Compound & Symmetry & System & Method & Result \\
\hline
MnV$_2$BC$_2$ & Cmcm, No. 63 & no spin & DFT (PBE) & calculated band-gap energy 0.00 eV \\
Li2Cu5S5 & P3m1 & - & r2SCAN meta-GGA & volume per atom 15.6 Å^3/atom \\
CaF$_2$·5H$_2$O & P1, No. 1 & - & an optimally tuned hybrid (PBE-based) & calculated difference between the minimum direct gap and the fundamental gap with the optimally tuned hybrid functional 0.05 eV; SR exact-exchange weight from optimal tuning 44.6 %; spread of the Wannier function used for tuning 0.91 Å² \\
Li5Cu3O6(O2)2 & C2/m & - & DFT (PBE) & total magnetic moment per atom 0.11 μB/atom \\